Simulation summary

Q: What does rev-vdW-DF2//r2SCAN+rVV10 give for the etch step (*Ge)3GeH + Br(g) → (*Ge)3Ge• + HBr(g) (Br• taking H) on Ge(111) with a single hydrogen atom chemisorbed on each first-layer germanium atom (lateral cell size: 1.25 nm²) (remark: r2SCAN+rVV10 missed its lab check on barriers; no saddle was found; semilocal DFT tends to lower or remove radicals' barriers)?
A: The overall barrier (largest rise from any state to a later one, desorption included) is 0.28 eV.

Q: What does r2SCAN molecular dynamics give for the recoil ejection of GeCl from the surface of Si0.5Ge0.5(100) (2×1), H-capped on every dimer atom, with 4.9 nm⁻² of the H exchanged for Cl (Ge at z_top − 2.06 Å (z_top = highest atom), GeCl kicked as one unit along the outward normal, bonded to the surface via 2 Ge-Ge and 1 Ge-Si, A = 1.22 nm², T = 0 K, 7.038 eV recoil, single trajectory)?
A: The rise of the GeCl (at 16.19 fs) is 0.56 Å, the rise of the GeCl (at 31.59 fs) is 1.03 Å, the rise of the GeCl (at 51.39 fs) is 1.53 Å, the rise of the GeCl (at 75.59 fs) is 2.03 Å, the rise of the GeCl (at 101.99 fs) is 2.51 Å and the rise of the GeCl (at 134.99 fs) is 3.01 Å.

Q: What does r2SCAN on r2SCAN+rVV10 geometries give for an O atom (in O2S; bonded to S, and to Si of the surface) of reacted SO2 (turned into CH3O2S (with CH3 from the slab, on Si)) on trimethylsilylated α-cristobalite SiO2(101) (2.4 OSiMe3/nm², 2.4 OH/nm²) (surface coverage 0.61 nm⁻²) (remark: one of several forms of this termination; other products may be lower)?
A: The Bader charge of O (ground state) is -1.43 e, the Bader charge of O (with the core hole, counting its charge) is -0.83 e and the adsorbate's gain of Bader electrons with the core hole (which overstates the charge transfer) is 0.31.

Q: What does r2SCAN+rVV10 give for the reaction Na-O + NH3 → Na-NH2 + H-O of one molecule with one Na-O bond in amorphous phase of Na2Si2O5 (one selected 2.2 Å bond with a low TS and a low product, the attacked Na bonded to 3 O, the leaving O bonded to 1 Si and 2 Na at 87° and 145° to the bond) (remark: a learned potential made the glass; other bonds change too; includes a lasting rearrangement of the glass)?
A: The zero-point correction to the energy of the molecule beside the bond before it reacts (relative to the free gas and the empty glass) is 0.09 eV, the zero-point correction to the transition-state energy (relative to the free gas and the empty glass) is 0.01 eV and the zero-point correction to the reaction energy (from the free gas and the empty glass) is 0.05 eV.